Computed values

substrate-free alpha-Ga2O3 film (R-3c corundum) with (10-10) orientation and 3 layers of cations, indexed with a = 5.0 Å, b = 5.0 Å, c = 13.4 Å, no adsorbates by r2SCAN+rVV10 (remark: not checked against measurements; the film left that phase as it relaxed, and what it became depends on the search) => excess stress per surface in the direction of the 4.99 Å cell edge (positive values tensile) 0.11 N/m, excess stress per surface transverse to the 4.99 Å cell edge (positive values tensile) 0.66 N/m, unsigned excess shear stress τ per film face along the cell's 4.99 Å side 0.02 N/m